Task: estimate the revTPSS result for AlBN2 (Pmm2, no. 25).
Answer: me* 0.46 m_e

Task: estimate the DFT-HSE06 result for ordered HgBe2S1.5Se1.5 (P3m1, no. 156).
Answer: ρ_calc 5.545 g/cm³, avg. NN distance rNN 2.195 Å, a-axis length 3.755 Å, c 18.89 Å and mean bond length between the Be site and its 4 nearest neighbours 2.233 Å

Q: What does PET-OMAD-S+D3(BJ) (machine-learned potential) give for Cd6BeSe7 (R3, no. 146)?
A: The elastic stiffness constant C44 is 14.78 GPa, the Poisson's ratio (Hill) is 0.365, the speed of sound (longitudinal, polycrystalline) is 3.752 km s⁻¹, the polycrystalline transverse sound velocity is 1.728 km s⁻¹ and the ΘD (elastic) is 197.5 K.

Task: estimate the DFT (LDA) result for TiPtAu (I4mm).
Answer: density of states within about 0.2 eV of the Fermi energy 0.490 states/eV per atom and average band velocity magnitude at EF 3.921 10⁵ m/s

Task: estimate the DFT-r2SCAN result for KAcCl4 (R-3m).
Answer: energy relative to the ordered P4/mmm structure 23.25 meV atom⁻¹

Q: What does DFT-r2SCAN give for BaAl2Ga2O7 (P63/m) (at 1.5 GPa)?
A: The calculated band gap Eg is 4.78 eV.

Q: What does PET-OMat-S (machine-learned potential) give for Al8Cu4Zr (I4/mmm, no. 139)?
A: The E_f is -0.27 eV per atom.

Q: What does DFT-HSE06 give for AgAuNiSn (P3m1) (at 5 GPa)?
A: The calculated band gap Eg is 0.00 eV.